First-principles data

1. In4CdZnO8 [F-43m]: WC (remark: doubtful: it includes the strain energy of another functional's geometry) energy of mixing from CdIn2O4 and ZnIn2O4 in the Fd-3m structure 10.06 meV/atom